crystal; space group; system; method; result
Ga3PAs2; Cm, #8; +1.2% uniaxial strain along [001]; GLLB-SC; reciprocal of the direction-averaged inverse hole effective mass 0.153 m₀
CdZn2O3; Imm2, #44; +1.5% biaxial strain in the (001) plane, other dimensions held; r²SCAN; computed minimum direct energy gap 0.535 eV
FePd6Ag; P4/mmm, #123; -; EAM (force field); "Voigt–Reuss–Hill shear modulus 48.49 GPa; Hill-averaged Young's modulus 133.6 GPa; elastic stiffness constant C11 221.4 GPa; elastic stiffness constant C12 165.9 GPa; elastic stiffness constant C13 162.0 GPa; elastic stiffness constant C33 212.1 GPa"
WSiO4; Pnc2; -; r²SCAN; "density 8.223 g/cc; mean nearest-neighbour distance 1.792 Å; a 5.160 Å; unit-cell parameter b 4.243 Å; unit-cell parameter c 5.090 Å; ⟨dNN⟩ (W site, 6-fold coordination) 2.033 Å"